Within DFT (r2SCAN), Y2SiI (R-3m) is found to have a net magnetic moment μ of 0.00 μ_B/atom. Pb3Ti2O7 (Imm2) was studied in DFT (r2SCAN), where its net magnetic moment μ equals 0.00 μ_B/atom. Within DFT (r2SCAN), LiInI (C2/m) is found to have a net magnetic moment μ of 0.00 μ_B/atom. Within r2SCAN+rVV10, Sr3O2I2 (C2/m) is found to have a net magnetic moment μ of 0.00 μ_B/atom.